Simulation summary

Zr$_{2}$Mo$_{2}$C$_{3}$Si (P6$_{3}$mc) / PBEsol / elastic stiffness coefficient c$_{33}$ 363.2 GPa / elastic stiffness coefficient c$_{44}$ 193.0 GPa / isotropic Poisson ratio (VRH) 0.248 / polycrystalline longitudinal elastic wave velocity v$_{l}$ 7.722 km/s / speed of sound (shear waves, polycrystal) 4.468 km/s / Debye temperature from elastic constants 634.5 K